DFT results

Y3Te2 (space group Pnma) by r²SCAN → volume 29 Å³ per atom
ordered CdSe0.8S0.2 (space group P3m1, no. 156) by r²SCAN+rVV10 → lattice thermal conductivity along a at 300 K by the Boltzmann equation in r2SCAN 4.78 W/(m K), lattice thermal conductivity along b at 300 K by the Boltzmann equation in r2SCAN 4.78 W/(m K), lattice thermal conductivity along c at 300 K by the Boltzmann equation in r2SCAN 3.84 W/(m K), free path beyond which half of the heat is carried at 300 K by the Boltzmann equation in r2SCAN 94.0 nm, mean lattice thermal conductivity with one isotope of each element at 300 K by the Boltzmann equation in r2SCAN 4.56 W/(m K), share of the heat-carrying phonons' scattering that is by four-phonon collisions at 300 K by the Boltzmann equation in r2SCAN 40.7 %